Calculated properties

r2SCAN meta-GGA run on CsRbCaCl4 [I4mm], under biaxial strain of +1.2% in the (001) plane finished: energy relative to the unstrained cell = 1.392 meV/atom, mean in-plane stress, positive in tension = 0.520 GPa
HSE06 hybrid DFT run on MoNbNi [Ima2] (remark: doubtful: it includes the strain energy of another functional's geometry) finished: energy of formation = 0.04 eV/atom
r²SCAN+D3(BJ) run on rhombohedral Bi2Te3 [R-3m], at 1.5 GPa finished: lowest optical phonon at the zone centre (negative if imaginary) = 41.79 cm⁻¹, mean lattice thermal conductivity at 300 K = 2.128 W/(m K), lattice thermal conductivity across the c axis at 300 K = 2.564 W/(m K), lattice thermal conductivity along the c axis at 300 K = 1.254 W/(m K), mean lattice thermal conductivity at 300 K with a single isotope of each element = 2.146 W/(m K); vs expt.: Bi2Te3 (R-3m) at ambient pressure: thermal conductivity 1.6 W/(m K) (298 K, lattice part), thermal conductivity 0.015 W/(cm K) (in the basal plane, 298 K), thermal conductivity 1.29 W/(m K) (single crystal, along c)
HSE06 hybrid DFT run on BaMgAl [I4/mmm], uniaxially strained by +2% along [110] (remark: without LO-TO splitting) finished: top optical phonon = 282 cm-1
revM11 run on isokite (CaMgPO4F), applied [100]–[010] shear of +1.12% finished: calculated smallest direct gap = 13.54 eV
MACE-MPA-0 (machine-learned potential) run on WCu3Al4 [Cmmm] (remark: without LO-TO splitting) finished: top optical phonon = 280 cm-1
HSE06 hybrid DFT run on KBa2BiO [P4/mmm] finished: calculated band gap = 0.73 eV
HSE06 hybrid DFT run on Ga3SnCN3 [Pm] finished: mean electron mass = 0.17 m_e
r2SCAN meta-GGA run on NaCuHgSnSe4 [I-4], -1.2% biaxial strain in the (110) plane finished: energy relative to the unstrained cell = 1.899 meV/atom, mean in-plane stress, positive in tension = -0.922 GPa
DFT (PBEsol) run on Al2HfZn3 [P4/mmm] finished: calculated band gap = 0.00 eV
HSE06 hybrid DFT run on ordered Al0.25In0.25Ga0.5As0.75Sb0.25 [Amm2], under biaxial strain of +4.5% in the (001) plane finished: calculated band gap = 0.26 eV
DFT (PBEsol) run on Cu2AuIn2 [P3m1], on the lattice of Ni2AuIn2 finished: phonon-limited resistivity at 300 K = 6.4 μΩ cm
DFT-LDA run on TiSn5In2O2 [I4/mmm] finished: density of states within about 0.4 eV of the Fermi level = 0.539 states/eV per atom
r2SCAN meta-GGA run on VTa2B2 [P4/mbm] finished: resistivity from phonons at 300 K (in the basal plane) = 10.84 μΩ cm, resistivity from phonons at 300 K (along c) = 7.755 μΩ cm, electron-phonon coupling constant λ = 0.170, electrons' mean free path at 300 K = 16.56 nm
HSE06 hybrid DFT run on Sc2ZrPdPt2 [C2/c], under biaxial strain of +2% in the (001) plane finished: calculated band gap = 0.00 eV
r²SCAN+D3(BJ) run on Nb2PtS4Se2 [P3m1] finished: lowest optical phonon at the zone centre (negative if imaginary) = 23.15 cm⁻¹